Simulation summary

formula  symmetry  system  theory  result
(011̄5)-oriented Zr₄HgN₃ surface  No. 160  -  r²SCAN  γ_surf 1.80 J m⁻²
Al₃MnTiZr  No. 186  -  r²SCAN  ΔE_f -0.46 eV atom⁻¹
NiVSi  No. 62  -  r²SCAN  theoretical density 6.25 g/cm³; E_compound − E_competing phases -51 meV/atom; atomisation energy per atom 5.28 eV atom⁻¹; DOS(E_F) 0.24 per eV per atom
Pd₅Ta₃Te₂  No. 38  -  r²SCAN  theoretical density 11.09 g/cm³; E_compound − E_competing phases 119 meV/atom; atomisation energy per atom 5.23 eV atom⁻¹; DOS(E_F) 0.61 per eV per atom
AlRbS₂  No. 15  -  r2SCAN+rVV10  total magnetic moment per atom 0.00 μ_B/atom
BaLa3Ga4  Pmmm  (001) surface  r2SCAN+rVV10  γ_surf 0.45 J m⁻²
(101)-oriented Cu₂MgSi₂ surface  No. 139  -  PBEsol  work function Φ 3.74 eV
TlIn₃O₈H₅F  No. 8  -  HSE06+D3  calculated minimum vertical gap between the valence and conduction bands 2.91 eV; calculated fundamental gap including spin–orbit effects 2.89 eV; theoretical density 6.39 g/cm³; E_compound − E_competing phases 9 meV/atom